Calculations on a (10-10) slab of hexagonal SrNi3Ge2 [No. 194] (t_film = 6.9 Å) with DFT-r2SCAN yield a DOS near EF (about ±0.2 eV) of 0.734 states/eV per atom.
Calculations on tetragonal WFePt2 [No. 123] with DFT-PBEsol yield a DOS near EF (about ±0.2 eV) of 0.574 states/eV per atom, a mean Fermi speed of 4.676 10⁵ m/s, a spin polarization near the Fermi level of -33.18 %, a Voigt–Reuss–Hill shear modulus of 141.0 GPa, a Young's modulus E in the Hill approximation of 359.6 GPa and a C11 of 549.3 GPa.
With DFT-PBEsol, we obtain for a slab cut parallel to the (101) plane of HfTiSi (thickness t ≈ 10 Å (ordered-cell indices), Zr substitution at the outermost Ti sites) a DOS near EF (about ±0.2 eV) of 1.079 states/eV per atom.
With DFT (LDA), we obtain for a two-dimensional crystal of monoclinic HfTaTi2Se8 [No. 12] (1 layer thick) a DOS near EF (about ±0.2 eV) of 0.449 states/eV per atom.
With SG4, we obtain for a (11-20) slab of trigonal ordered Zr0.5Ti0.5As [No. 164] (t_film = 3.7 Å) a DOS near EF (about ±0.2 eV) of 0.622 states/eV per atom.
With HSE12s, we obtain for a (11-20) slab of trigonal ZrNbCAs [No. 164] (t_film = 8.4 Å) a DOS near EF (about ±0.2 eV) of 0.217 states/eV per atom.
With OFR2, we obtain for Fe5CoPt4 [Pmmm] a DOS near EF (about ±0.2 eV) of 0.767 states/eV per atom, a spin polarization near the Fermi level of -50.63 % and a maximum atom-resolved spin moment of 2.941 μB.
With DFT-r2SCAN, we obtain for the (010) surface of Mg2Si [Pnma] (8.3 Å film) a DOS near EF (about ±0.2 eV) of 0.060 states/eV per atom.
Calculations on a slab cut parallel to the (100) plane of FeCo4Ge (thickness t ≈ 15 Å (ordered-cell indices), Ir substitution at the outermost Co sites) with DFT-r2SCAN yield a DOS near EF (about ±0.2 eV) of 0.840 states/eV per atom, a spin polarization near the Fermi level of -48.57 % and a maximum atom-resolved spin moment of 3.043 μB.
With WC, we obtain for hexagonal Mg6Y2Zr [No. 191] a DOS near EF (about ±0.2 eV) of 0.899 states/eV per atom, a Voigt–Reuss–Hill shear modulus of 28.80 GPa, a Young's modulus E in the Hill approximation of 71.78 GPa, a C11 of 104.4 GPa, a C12 of 23.49 GPa and a C13 of 23.48 GPa.
Calculations on tetragonal Sr4Mg3 [No. 139] with DFT-HSE06 yield a DOS near EF (about ±0.2 eV) of 0.766 states/eV per atom.
Calculations on a (100) slab of monoclinic Sc5SbSe5 [No. 12] (t_film = 5.8 Å) with DFT (LDA) yield a DOS near EF (about ±0.2 eV) of 0.434 states/eV per atom.
Calculations on the (001) surface of WNi8 [I4/mmm] (5.3 Å film) with WC yield a DOS near EF (about ±0.2 eV) of 1.572 states/eV per atom.
Calculations on tetragonal AgSn4 [No. 125] with DFT (LDA) (remark: doubtful) yield a DOS near EF (about ±0.2 eV) of 0.409 states/eV per atom.
With DFT-r2SCAN, we obtain for a (110) slab of orthorhombic Au2Cu3 [No. 71] (t_film = 8.6 Å) a DOS near EF (about ±0.2 eV) of 0.318 states/eV per atom.
With DFT-PBEsol, we obtain for a (11-20) slab of rhombohedral Sr3Ni3Ga4 [No. 160] (t_film = 15.4 Å) a DOS near EF (about ±0.2 eV) of 0.629 states/eV per atom.
With DFT-HSE06, we obtain for a (100) slab of tetragonal Mg2LaZn2 [No. 139] (t_film = 4.3 Å) a DOS near EF (about ±0.2 eV) of 0.824 states/eV per atom.
With mBEEF, we obtain for a two-dimensional crystal of monoclinic NbW2S5Te [No. 8] (1 layer thick) a DOS near EF (about ±0.2 eV) of 0.347 states/eV per atom.
Calculations on a (100) slab of orthorhombic TaW2B4 [No. 71] (t_film = 7.7 Å) with rev-vdW-DF2 yield a DOS near EF (about ±0.2 eV) of 0.531 states/eV per atom.
With DFT (LDA), we obtain for a (110) slab of tetragonal NiSe [No. 136] (t_film = 9.1 Å) a DOS near EF (about ±0.2 eV) of 0.903 states/eV per atom.
With r2SCAN+SOC, we obtain for a (11-20) slab of rhombohedral ordered HfAs0.5P0.5 [No. 160] (t_film = 7.3 Å) a DOS near EF (about ±0.2 eV) of 0.422 states/eV per atom.
Calculations on a (110) slab of cubic Bi2Pd [No. 225] (t_film = 14.3 Å) with MGGAC (remark: doubtful) yield a DOS near EF (about ±0.2 eV) of 0.525 states/eV per atom.
Calculations on a (110) slab of tetragonal WCo3Al2 [No. 123] (t_film = 5.8 Å) with DFT-PBEsol yield a DOS near EF (about ±0.2 eV) of 0.907 states/eV per atom.
With HISS, we obtain for the (010) surface of Zr4TiZn [Cmmm] (12.9 Å film) a DOS near EF (about ±0.2 eV) of 1.076 states/eV per atom.